Calculated properties

crystal  symmetry  system  method  result  experiment
CoCuGeSi  Pm, no. 6  under uniaxial strain of +0.8% in the [010] direction  PBEsol  a-axis lattice constant 5.251 angstrom; b 3.413 angstrom; cell length c 5.782 angstrom; crystal density 7.153 g/cm³; mean nearest-neighbor separation 2.311 angstrom; distance from germanium to the closest atom in its first coordination shell 2.312 angstrom  -
Cu₆TeSe₅  P3m1, no. 156  +1% biaxial strain parallel to (0001)  PBE  a-axis lattice constant 4.081 angstrom; cell length c 17.82 angstrom; crystal density 5.838 g/cm³; mean nearest-neighbor separation 2.430 angstrom; distance from copper to the closest atom in its first coordination shell 2.375 angstrom; distance from Cu to its farthest first-shell neighbor 2.542 angstrom  -
ordered LiTa₀.₅Nb₀.₅O₃  R3, no. 146  -  PBE  a-axis lattice constant 5.250 angstrom; cell length c 14.45 angstrom; crystal density 5.541 g/cm³; mean nearest-neighbor separation 1.960 angstrom; distance from niobium to the closest atom in its first coordination shell 1.901 angstrom; distance from Nb to its farthest first-shell neighbor 2.138 angstrom  -
lead cadmium zinc selenide PbCd₂ZnSe₄  P3m1, no. 156  pressurized to 3 GPa  PBE  a-axis lattice constant 4.195 angstrom; cell length c 14.93 angstrom; crystal density 5.934 g/cm³; mean nearest-neighbor separation 2.593 angstrom; distance from zinc to the closest atom in its first coordination shell 2.476 angstrom; distance from Zn to its farthest first-shell neighbor 2.504 angstrom  -
sodium lithium niobium oxide NaLiNbO₂  P3m1, no. 156  pressurized to 5 GPa  PBE  a-axis lattice constant 2.897 angstrom; cell length c 8.265 angstrom; crystal density 4.280 g/cm³; mean nearest-neighbor separation 2.096 angstrom; distance from oxygen to the closest atom in its first coordination shell 1.931 angstrom; distance from O to its farthest first-shell neighbor 2.280 angstrom  -
Sr₂IrO₄ (distrontium iridium tetroxide)  I4/mmm, no. 139  -  PBE  a-axis lattice constant 3.955 angstrom; cell length c 12.76 angstrom; crystal density 7.181 g/cm³; mean nearest-neighbor separation 2.137 angstrom; distance from iridium to the closest atom in its first coordination shell 1.978 angstrom; distance from Ir to its farthest first-shell neighbor 2.079 angstrom  a = 3.89, c = 12.92 Å (K2MgF4 type)
ordered AlSb₀.₂₅P₀.₂₅As₀.₅  Pm, no. 6  -  PBEsol  a-axis lattice constant 7.040 angstrom; b 4.063 angstrom; cell length c 7.048 angstrom; crystal density 3.586 g/cm³; mean nearest-neighbor separation 2.448 angstrom; ∠(a, c) of the conventional cell 109.4 °  -
RuCo3Si4  R3  +2% biaxial strain in the (0001) plane  PBEsol  a-axis lattice constant 6.445 angstrom; cell length c 7.671 angstrom; crystal density 7.045 g/cm³; mean nearest-neighbor separation 2.307 angstrom; distance from ruthenium to the closest atom in its first coordination shell 2.344 angstrom; distance from Ru to its farthest first-shell neighbor 2.811 angstrom  -